Calculated properties

Calculations on SiClCH₃* → CH₃* + SiCl* on Ru/Si-terminated RuSi(110) with the CsCl structure with rev-vdW-DF2 (remark: this method missed its lab check) yield an E<sub>TS</sub> − E<sub>IS</sub>, with the adsorbed reactant as initial state of 1.19 eV. With optB88-vdW//rev-vdW-DF2, we obtain for the reaction CNH2* → NH2* + C* on Ir(111) (remark: the same calculation in rev-vdW-DF2 missed its lab check) an E<sub>TS</sub> − E<sub>IS</sub>, with the adsorbed reactant as initial state of 1.81 eV. Calculations on the bond scission of adsorbed H<sub>2</sub>O that gives OH* and H* on ruthenium (10-15) with optB88-vdW//rev-vdW-DF2 (remark: the same calculation in rev-vdW-DF2 missed its lab check) yield an E<sub>TS</sub> − E<sub>IS</sub>, with the adsorbed reactant as initial state of 0.55 eV and a transition-state energy referenced to the vapour-phase reactant of -0.28 eV. With RPBE//rev-vdW-DF2, we obtain for Co–ring bond cleavage in Co(cyclo[CCHCHCHCH])(CO)<sub>2</sub>* on Co(0001) to give adsorbed Co(CO)<sub>2</sub> and adsorbed cyclo[CCHCHCHCH] an E<sub>TS</sub> − E<sub>IS</sub>, with the adsorbed reactant as initial state of 0.94 eV. With optB88-vdW//rev-vdW-DF2, we obtain for the bond scission of adsorbed CH<sub>2</sub>CCH that gives CH<sub>2</sub>CC* and H* on molybdenum (111) (remark: the same calculation in rev-vdW-DF2 missed its lab check) an E<sub>TS</sub> − E<sub>IS</sub>, with the adsorbed reactant as initial state of 0.55 eV. With optB88-vdW//rev-vdW-DF2, we obtain for the loss of one H atom from adsorbed SiH<sub>3</sub>N(CH<sub>3</sub>)<sub>2</sub> to the Ni/Si-terminated NiSi(111) surface, leaving SiH<sub>2</sub>N(CH<sub>3</sub>)<sub>2</sub>* and H* (remark: the same calculation in rev-vdW-DF2 missed its lab check; the saddle has no imaginary mode on a rigid slab; it probably has a faster way to split; the saddle is mainly another motion than the bond's breaking) an E<sub>TS</sub> − E<sub>IS</sub>, with the adsorbed reactant as initial state of 0.13 eV and a transition-state energy referenced to the vapour-phase reactant of -1.11 eV. With rev-vdW-DF2, we obtain for the reaction Ti(N(CH3)2)2(Cp)* → Ti(N(CH3)2)(Cp)* + N(CH3)2* on Al-terminated γ-TiAl(110) (remark: this method missed its lab check; the program warned about an electronic state) an E<sub>TS</sub> − E<sub>IS</sub>, with the adsorbed reactant as initial state of 0.60 eV. Calculations on the loss of one H atom from adsorbed CH<sub>3</sub>CCH to the Al/Rh-terminated RhAl(110) surface, leaving CH<sub>3</sub>CC* and H* with optB88-vdW//rev-vdW-DF2 (remark: the same calculation in rev-vdW-DF2 missed its lab check) yield an E<sub>TS</sub> − E<sub>IS</sub>, with the adsorbed reactant as initial state of 1.40 eV and a transition-state energy referenced to the vapour-phase reactant of -0.80 eV.